crystal & symmetry & case & method & remark & result \\
\hline
Bi$_2$Sb$_2$STe$_5$(010) surface & Cm, monoclinic & film thickness 6.4 Å & DFT (PBEsol) & - & nearest-neighbor distance averaged over all atoms 2.796 Å; separation of the film's two opposite outermost atomic planes 5.972 Å; minimum interatomic distance 2.483 Å \\
CdIn$_2$(001) surface & C2/m, monoclinic & film thickness 15.2 Å & DFT (PBE) & doubtful: it includes the strain energy of another functional's geometry & surface energy 0.24 J m⁻² \\
In$_4$GaPAs$_4$ & R3m, rhombohedral & - & DFT (PBEsol) & - & enthalpy of formation -0.21 eV/atom \\
RuIrSi$_2$ & - & slab cut parallel to the (110) plane, slab thickness of about 15 Å & r2SCAN meta-GGA & - & electronic DOS in a window of about ±0.2 eV centered on the Fermi energy 0.426 states/eV per atom \\